Computed values

selenium monosulfide (SeS) (Fddd), (133) surface, SeS termination above SeS and SeS, from the bulk band edges by r²SCAN+rVV10 => ionization potential 5.17 eV
Sr2MgWO6 (Fm-3m), (110) surface, ending in 2 O over Sr2MgWO2, from the bulk band edges by r2SCAN => ionization potential 6.36 eV
C12H10MgO5S (C2/c), (11-1) surface, H (out of CH3) termination above H, a half-occupied layer of H, C, O, CO, CH2 (out of CH3) and MgH3, from the bulk band edges by r²SCAN+rVV10 => ionization potential 5.19 eV
Ca2Si5N8 (Cc), (110) surface, N (out of SiN2) termination above Si, from the bulk band edges by r2SCAN => ionization potential 5.45 eV
Ag3Cu3P2S8 (P1), (011) surface, Ag termination above S and CuS, from the bulk band edges by HSE06 => ionization potential 5.80 eV
Nd2CoMnO6 (P21/c), (111) surface, O termination above 3 O, from the bulk band edges by r²SCAN+U (remark: 4f levels left out) => ionization potential 6.02 eV
BiRuSbO6 (P-31c), (10-10) surface, a half-occupied layer of Bi2O4 termination above RuSb, from the bulk band edges by r2SCAN => ionization potential 4.94 eV
Tm2(C2O4)3·6H2O (P-1), (1-10) surface, 3 H termination above OH2 (out of O3H2), H, 2 O, 2 O (out of O3H2) and C, from the bulk band edges by r²SCAN+rVV10 (remark: 4f levels left out) => ionization potential 6.25 eV
Sn2(BF4)F3 (Pnma), (100) surface, ending in 2 F over SnB, F, 2 F, F and F, from the bulk band edges by r²SCAN+rVV10 => ionization potential 7.34 eV
Ho3GaO6 (Cmc21), (100) surface, ending in half a plane of O over Ho, half a plane of O and HoGaO2, from the bulk band edges by r2SCAN (remark: 4f levels left out) => ionization potential 5.99 eV
barium pyroborate (Ba2B2O5) (P21/c), (001) surface, a half-occupied layer of O termination above BO, B, BaO2, Ba, O, O, Ba, BaO2, B, BO, 2 O and BO, from the bulk band edges by r2SCAN => ionization potential 5.24 eV
dibarium germanate (Ba2GeO4) (P21/c), (011) surface, 2 O termination above Ba, from the bulk band edges by HSE06 => ionization potential 5.97 eV
silicon(IV) oxide (SiO2) (I-43m), (111) surface, a half-occupied layer of O termination above Si2O, from the bulk band edges by r2SCAN => ionization potential 9.57 eV [lab value: SiO2 (amorphous): ionisation energy 9.4 eV]
C4H8Li2O8 (P-1), (010) surface, a half-occupied layer of H termination above a half-occupied layer of Li, O, a half-occupied layer of H and O, from the bulk band edges by r²SCAN+rVV10 => ionization potential 5.77 eV
alpha-manganomanganic oxide, (001) surface, a half-occupied layer of Mn termination above Mn2O4, from the bulk band edges by HSE06 => ionization potential 6.07 eV
Ba4B2ON4 (Cmce), (310) surface, ending in N over Ba, from the bulk band edges by r2SCAN => ionization potential 2.59 eV